Computed values

pristine monoclinic HfO2(-111), ligand transfer O* + Hacnac → O-H* + acnac* (acnac = 4-iminopent-2-en-2-olate), which hands acnac to a top Hf atom (originally bonded to 6 O), 1.31 nm² surface cell / r2SCAN+rVV10 / zero-point correction to the activation barrier (from the adsorbed state): -0.13 eV / zero-point correction to the transition-state energy (relative to the separated reactants): -0.10 eV / zero-point correction to the adsorption energy before reaction: 0.04 eV / zero-point correction to the reaction energy (from the separated reactants to the product): 0.01 eV
atomic N adsorbed on fluorinated α-Al2O3(0001), with 5.1 terminal F and 5.1 bridging F per nm², surface coverage 0.73 /nm² / ωB97M-V//r2SCAN+rVV10 (remark: not checked against measurements; a bond of the surface opens) / adsorption energy (negative if bound): -0.10 eV / adsorption energy (against half a free N2 molecule): 4.91 eV
SiC (P63mc), interstitial Li at the single Shockley stacking fault (4,2) on (0001), 6H, Zhdanov sequence towards the Si face, q = +1 / HSE06 on r2SCAN geometries (remark: not checked against measurements) / segregation energy (on the lowest site near the fault's middle, negative if bound, from the side of the polar fault on which the guest's energy is lower): 0.000 eV
(100) germanium with a 2×1 dimer reconstruction and every dimer atom singly H-terminated, etch step (*Ge)2(*GeH)Ge• + CH3F(g) → (*Ge)2(*GeH)GeF + CH3(g) (the dangling bond taking F from CH3F), 1.28 nm² surface cell / HSE06-D3(BJ)//r2SCAN+rVV10 with a ωB97M-V cluster correction (remark: r2SCAN+rVV10 missed its lab check on barriers; semilocal DFT tends to lower or remove radicals' barriers) / activation barrier (from the adsorbed state): 1.43 eV / transition-state energy (relative to the separated reactants): 1.22 eV / reverse barrier (from the adsorbed products): 1.32 eV / overall barrier (largest rise from any state to a later one, desorption included): 1.43 eV
MgZn3Se4 (P-43m), Ir on Zn's site, an ordered alloy / DFT-HSE06 / emission width at 300 K (electron capture at charge +1): 0.36 eV
MgZnO2 (Pmc21) with 6.25% of the Mg sites occupied by Nb (1.3×10²¹ cm⁻³), atomically ordered alloy, neutral dopants on a regular lattice, r2SCAN cell of the dopant-free crystal, SOC off / DFT-r2SCAN (remark: the same calculation in HSE06 missed its lab check) / rise of the absorption edge (undoped host with as many electrons in rigid bands): 1.109 eV / optical effective mass (undoped host with as many electrons in rigid bands): 0.506 m_e / unscreened plasma energy (undoped host with as many electrons in rigid bands): 1.90 eV
a-In-Ga-O (cation ratio In:Ga = 1:1), O atom (bonded to 2 In and 1 Ga; 3.08 Å from the defect) at an O vacancy holding one H (charge +1; as H on metal; the missing O was bonded to 3 In and 1 Ga; nearest metals In at 2.0 Å, In at 2.1 Å, Ga at 2.4 Å, In at 2.6 Å and In at 3.8 Å) / DFT-r2SCAN (remark: such values missed their lab check; a learned potential made the glass) / quadrupole coupling C_Q of ¹⁷O: 4.69 MHz / field-gradient asymmetry η: 0.65
aqueous Si-F bond hydrolysis in the halogen-etched Si model cluster Si(SiH3)3-F, 1 extra explicit H2O, pure water with no added etchant, direct, adduct-free / B3LYP-D4/C-PCM (remark: this method missed its lab check) / Gibbs energy rise at 25 °C (between the two points that set ωB97M-V's barrier): 107.1 kJ/mol
a-Ga-Zn-O (cation ratio Ga:Zn = 5:1), O atom (bonded to 2 Ga and 1 Zn; to 3 Ga and 1 Zn without the defect; 2.38 Å from the defect) at an O vacancy (charge +2; the missing O was bonded to 3 Ga; nearest metals Ga at 2.2 Å, Ga at 2.4 Å, Ga at 2.5 Å, Ga at 2.5 Å and Ga at 2.8 Å) / HSE06 on r2SCAN geometries (remark: such values missed their lab check; a learned potential made the glass; includes a lasting rearrangement of the glass; the sign means little, as η is near 1) / quadrupole coupling C_Q of ¹⁷O: -5.04 MHz
clean (111) surface of bixbyite Sc2O3, reaction Sc* + NbCl5(g) → [1 Nb in Sc's place, with 2 Cl adsorbed]* + ScCl3(g) at a top Sc atom (originally bonded to 5 O), 1.67 nm² surface cell / r2SCAN+rVV10 (remark: not checked against measurements) / reaction energy of the conversion: -3.33 eV
SiO2(101) (α-cristobalite, single SiOH: 4.9 nm⁻²), Ru atom (in C5H5O3Ru; bonded to 3 C, and to 2 O of the surface) of the adsorbed product of the step O-Ru(C5H5)* + O3 → O-Ru(C5H5O3)* (earlier: RuCp2 binds at O-H and loses Cp as CpH), at a coverage of 0.61/nm² / PBEsol ΔSCF on r2SCAN+rVV10 geometries (remark: its lab check passed, but had no case like this; its calibration, in a metal, may not carry over; the product may have lower forms; about the mean of a spin-split line; less sure for a transition metal in a compound) / core-level Ru 3d5/2 binding energy (from the vacuum level of the adsorbate-free surface, calibrated to one measured line): 286.56 eV
aqueous cleavage of the Sn-O bond of Sn(OH)3-OZn(OH)(H2O)2 (a cluster model of an oxide of In, Ga, Zn or Sn, such as IGZO or ITO) by oxalic acid, 3 additional explicit waters, etchant concentration 1 mol/L, via initial coordination of the entering group to the metal / ωB97M-V/SMD//B3LYP-D4 (remark: this method missed its lab check; the change with temperature is unreliable; the metal has fewer neighbors than in many solids, so may react far more easily than its film; the metal may hold too few waters; ωB97M-V's barriers on metals are below measured ones; forms with a further bridge, which can be much lower, were left out) / Gibbs energy barrier at 80 °C (largest rise from the reactants or any minimum reached first): 82.4 kJ/mol / log10 of the Eyring rate per bond in s⁻¹ (80 °C, 1 mol/L of etchant): 0.7
In-Ga-Zn oxide (amorphous, 1:4:1 metal atomic ratio), O atom (bonded to 2 Ga and 1 Zn; 3.96 Å from the defect) at an O vacancy with one H 2.5 Å away (charge +1; as H on metal; the missing O was bonded to 3 Ga; the metals nearest to the vacant site are Ga at 1.8 Å, Ga at 2.2 Å, Ga at 2.3 Å, Zn at 2.8 Å and Ga at 3.1 Å) / LAK on r2SCAN geometries (remark: such values missed their lab check; a learned potential made the glass) / quadrupole coupling C_Q of ¹⁷O: -4.66 MHz
bare Ir(111) surface, ordered monolayer of the carboxylic acid C13H10O2 (R-COOH → RCOO* + ½ H2, R = biphenyl-4-yl), 2-molecule cell, 4.49 molecules/nm² / rev-vdW-DF2 (remark: this kind of calculation missed its lab check) / monolayer thickness (from the uncoated surface's top atom to the molecules', not counting H): 11.3 Å
zinc blende GaAs, complex of antisite Ga on the As sublattice and a Te-for-As substitution, most stable geometry for each charge state / DFT-HSE06 (remark: the spin is unsure; it may have changed its form) / change in formation energy at -2% biaxial strain in the (001) plane in the most favourable orientation (charge +1, Fermi level at the valence band top): 162 meV
a-In-Ga-O (cation ratio In:Ga = 1:5), Ga atom (neighbours O at 1.84, 1.85, 1.90 and 2.28 Å; H at 1.59 Å; nearest metal Ga at 2.99 Å; 1.59 Å from the defect) at an O vacancy holding one H (charge +1; as H on metal; the missing O was bonded to 3 Ga; nearest metals Ga at 1.8 Å, Ga at 2.0 Å, Ga at 2.1 Å, Ga at 3.1 Å and Ga at 3.6 Å) / LAK on r2SCAN geometries (remark: such values missed their lab check; a learned potential made the glass) / quadrupole coupling C_Q of ⁷¹Ga: 7.3 MHz / field-gradient asymmetry η: 0.80
H:Si(100)-2×1 with both atoms of every dimer singly terminated, reaction Si-H* + B(OEt)3 → Si-B(OEt)2* + EtOH (ligand exchange on a hydrogen-ended surface), 1.18 nm² supercell / transition-state theory on HSE06-D3(BJ)//r2SCAN+rVV10 with a ωB97M-V cluster correction (remark: not checked against measurements) / log10 of the rate constant of crossing the barrier in s⁻¹ (from the adsorbed state, 100 °C): -15.0 / log10 of the rate constant of crossing the barrier in s⁻¹ (from the adsorbed state, 200 °C): -9.1 / log10 of the rate constant of crossing the barrier in s⁻¹ (from the adsorbed state, 300 °C): -5.2 / log10 of the rate constant of crossing the barrier in s⁻¹ (from the adsorbed state, 400 °C): -2.5
β-Si3N4(0001) surface terminated with 6.0 NH2 and 6.0 NH per nm², band of the Si-N stretch of NH2 bonded to Hf and Si (the higher in wavenumber of 2 such; 3 modes per cell) at the reacting site after the step N-H* + HfBr4 → N-HfBr3* + HBr, cell area 1.5 nm² / rev-vdW-DF2 (remark: not checked against measurements; the product may have lower forms) / infrared intensity (per cell, field normal to the surface): 100 km/mol
a Ga vacancy near the interface of pseudomorphic Al0.5Ga0.5N on GaN(0001), 3.5 Å into the Al0.5Ga0.5N from interface 2, the N face, (000-1), of GaN against Al0.5Ga0.5N, at a site bonded to 4 N, Fermi level at the VBM of GaN, against α-Ga / DFT-HSE06 (remark: one site in one model; a broken-symmetry spin state; a hybrid's energy for a metal is a doubtful reference; not checked against measurements) / formation energy (charge +1): 7.31 eV
near-interfacial P_Ge defect with H incorporated in GeO2-on-Ge(001), depth in Ge = 3.6 Å, relative to interface 1 / DFT-r2SCAN (remark: one site in one model; the passivant doesn't stay bonded at the defect; not checked against measurements) / binding energy (positive if bound) relative to a free H atom (charge -1 before and after): 1.28 eV
anatase TiO2(001) hydroxylated to 4.7 terminal OH groups/nm², surface O atom (bonded to 2 Ti, and to Si of the adsorbate; 0.7 Å below the adsorbate-free surface's top heavy atom) beside intact adsorbed Si(nPr)Cl3, at a coverage of 0.78/nm² / r2SCAN+rVV10 (remark: the real surface's full reconstruction is left out) / shortest bond length O-Ti: 2.04 Å / longest bond length O-Ti: 2.14 Å / bond length O-Si (to the adsorbate): 1.66 Å
gas-phase oxidative addition CuCp + CH3CH2I → Cu(C2H5)CpI / ωB97X-D3(BJ) / activation entropy at 298 K and 1 bar (from separated reactants, singlet path): -149.6 J/(mol K) / zero-point contribution to the activation enthalpy (from separated reactants, singlet path): -0.7 kJ/mol
ordered Hf0.5Zr0.5O2 (Pc), complex of a N-for-O substitution and an Y-for-Zr substitution, polar orthorhombic phase, Hf and Zr in alternate (001) planes, charge +2, on the O site with 2 Hf at 2.04 to 2.13 Å and 1 Zr at 2.17 Å, atom: Y with 7 O at 2.14 to 2.98 Å, part of the defect / PBEsol ΔSCF on r2SCAN geometries (remark: such values missed their lab check, which had only other elements) / core-level Y 3d binding-energy shift (relative to Y on Hf's site at charge -1): 0.71 eV
clean AlN(0001)-(2×2) surface with Al adatoms, reaction SiH2Cl2(g) → SiH2Cl* + Cl* (dissociative adsorption; SiH2Cl goes to the Al rest atom and Cl to the Al adatom) at an adatom and the nearest rest atom (bare Al and bare Al), 1.00 nm² supercell / r2SCAN+rVV10 (remark: not checked against measurements; other bonds change too; the product isn't quite the equation's) / reaction energy (from the separated reactants to the product): -3.50 eV
clean Ru(0001) surface, band of the bend of CH bonded to two C and Ru (the 6th highest in wavenumber of 6 such; 2 modes per cell) at the reacting site before the step C5H5* + H* → CpH (earlier: CpH dissociates at a bond to H), cell area 1.0 nm² / rev-vdW-DF2 (remark: not checked against measurements) / infrared intensity (per cell, field normal to the surface): 13 km/mol
(CH3)2NNH2 adsorbed on Rh(111) precovered with 1.3 hfac per nm², 1.57 nm² cell, hfac: hexafluoroacetylacetonate / rev-vdW-DF2 (remark: this method missed its lab check on clean surfaces) / adsorption energy (negative if bound): -2.20 eV
Ta2C (P-3m1), Cl trapped at a vacancy of C, Cl in 6-fold Ta coordination / RPBE on rescaled r2SCAN geometries (remark: not checked against measurements; the lowest interstitial has a host atom off its site, which may take a high barrier to reach; in the undisturbed crystal it would dissolve less, bind to vacancies more strongly and perhaps move faster) / binding energy of interstitial Cl to the vacancy (positive if they attract, without zero-point energy): 3.29 eV / binding energy of interstitial Cl to the vacancy (positive if they attract, with zero-point energy from r2SCAN): 3.29 eV
W (Pm-3n), Cr diffusion via vacancies, W-site substitutional–vacancy pair, vacancy also on the W site / DFT-r2SCAN / Bader charge of Cr (at the transition state): 0.39 e / magnetic moment of Cr (at the transition state): 0 μB / relaxation volume (at the transition state): -10.2 Å³ / shortest Cr-W distance (at the transition state): 2.43 Å
the aqueous cleavage of the Si-O bond of Si(OH)F2-OSiH3 (a cluster model of SiO2) by H3PO4, 1 further explicit water, etchant at 1 mol/L, associative path / LC-ωPBE-D3(BJ)/SMD//B3LYP-D4 (remark: this method missed its lab check; in ωB97M-V/SMD it lies below a neighboring minimum, so is no barrier from that side) / Gibbs energy of the first transition state relative to the separated reactants (Si-O forms, 25 °C): 30.1 kJ/mol / Gibbs energy of the second transition state relative to the separated reactants (H transfer, 25 °C): 46.2 kJ/mol
baddeleyite (ZrO2), complex of a Nb-for-Zr substitution and interstitial F, charge -1, spin 1/2, about C1 symmetry, nucleus: Zr with 7 O at 2.04 to 2.30 Å, 3.8 Å from the atom with the most spin / DFT-HSE06 (remark: hardly checked against measurements for such a metal; the isotropic part lacks core polarization) / axial ⁹¹Zr hyperfine coupling b (A∥ = a + 2b): -0.93 MHz
Pca2₁ HfO2 with Sc on 12.5% and W on 6.25% of the cation sites, mechanically free, single Hf26Sc4W2O64 SQS, monodomain, long axis as 1, polarization as 3, sign of P taken from the fluorite reference / DFT-PBEsol (remark: not checked against measurements) / elastic constant C44: 85 GPa / elastic constant C55: 80 GPa / elastic constant C66: 119 GPa
interstitial H in amorphous In-Ga-Sn-Zn oxide (In:Ga:Sn:Zn = 2:1:1:2), 145-atom sample no. 6, Fermi level at the conduction band minimum, against ½H2 / HISS (remark: a learned potential made the glass; not checked against measurements) / formation energy at the most stable site (charge +1): -1.19 eV / formation energy at the most stable site (charge -1, counting only the hydride at -1): 0.39 eV